DFT-PBEsol run on SnTiCd₂O₆ in R3, -0.8% isotropic strain within the (0001) plane finished: strain energy per atom = 1.984 meV/atom, average in-plane stress (tensile positive) = -2.579 GPa
DFT-PBEsol run on AgW₃Ta in Cm, uniaxial strain ∥ [001]: -2% finished: strain energy per atom = 7.980 meV/atom, σ (uniaxial, tension positive) = -7.926 GPa
DFT-PBEsol run on cubic cadmium telluride in F-43m, +2% isotropic strain within the (111) plane finished: strain energy per atom = 5.840 meV/atom, average in-plane stress (tensile positive) = 1.426 GPa
DFT-PBEsol run on niobium(V) oxide in Pmm2, +1% (010) biaxial strain, out-of-plane dimension fixed (remark: doubtful) finished: strain energy per atom = 3.671 meV/atom
DFT-PBEsol run on NbZrBaKO₆ in F-43m, -0.8% isotropic strain within the (001) plane finished: strain energy per atom = 2.461 meV/atom, average in-plane stress (tensile positive) = -3.349 GPa
MACE-MPA-0 (machine-learned potential) run on TiTa2V5C4 in P3m1, -4.5% biaxial strain in the (0001) plane, other dimensions held finished: strain energy per atom = 90.04 meV/atom, average in-plane stress (tensile positive) = -29.98 GPa
EAM (force field) run on Cu₅Ni₂ in C2/m, +2.4% isotropic strain within the (001) plane finished: strain energy per atom = 7.070 meV/atom, average in-plane stress (tensile positive) = 3.711 GPa
DFT-PBEsol run on Mg₂STe in P3m1, +2% (11-20) biaxial strain, out-of-plane dimension fixed finished: strain energy per atom = 5.876 meV/atom, average in-plane stress (tensile positive) = 1.816 GPa
revTPSS run on SiSn in Cm, +3% biaxial strain in the (001) plane (remark: doubtful) finished: strain energy per atom = 6.610 meV/atom
PET-OMat-S (machine-learned potential) run on hafnium ditelluride, ultrathin sheet, in-plane ε_xx = ε_yy = +2% finished: strain energy per atom = 5.058 meV/atom, mean in-plane 2D stress (positive = tensile) = 0.881 N/m
rigid-ion Morse (force field) run on Ba2ZrTiO6 in P4/mmm, +3% biaxial strain in the (100) plane, other dimensions held finished: strain energy per atom = 29.02 meV/atom, average in-plane stress (tensile positive) = 10.43 GPa
PET-OMat-S+D3(BJ) (machine-learned potential) run on CdI2-type tin diselenide, uniaxial strain ∥ [11-20]: +0.75% finished: strain energy per atom = 0.357 meV/atom, σ (uniaxial, tension positive) = 0.560 GPa